DFT results

dissociation of CH2* into CH* and H* on the Si-terminated TaSi2(10-12) surface precovered with 15.7 Si atoms/nm², slab cell with a surface area of 1.53 nm²
functional: harmonic transition-state theory on r2SCAN+rVV10//rev-vdW-DF2
remark: the same calculation in rev-vdW-DF2 missed its lab check on clean surfaces' barriers; the surface itself rearranges; the layer rearranges into a higher form than its reference, and a lower one may exist; an adsorbed state may be short-lived; the layer has a lower arrangement that the search missed; the barrier may be too high, as the path starts above the reactants' lowest state; the layer is metastable; only an estimate, as no saddle converged
log10 of the site-normalized backward rate constant in s⁻¹ at unit coverages, 300 °C: -0.6

the reaction Ni(CH3C(CH2)CH3)Cl* → NiCl* + CH3C(CH2)CH3* on Al-terminated NiAl(100)
functional: harmonic transition-state theory on r2SCAN+rVV10//rev-vdW-DF2
remark: the same calculation in rev-vdW-DF2 missed its lab check on barriers; the barrier may be too low, as DFT didn't follow the whole path
log10 of the site-normalized backward rate constant in s⁻¹ at unit coverages, 300 °C: 6.4